Simulation summary

formula, symmetry, case, functional, remark, mean density of states in a window of roughly ±0.4 eV centred on EF [states/eV per atom]
Mo3Ta3Hf2C8, P1, "neutral Ta-on-Hf antisite (Ta_Hf) (site 1 of 2), 32 atoms/cell", r2SCAN+SOC, "doubtful: the cells may differ in a second way, such as a distortion that only some of them made, so their differences needn't come from the stated change", 0.267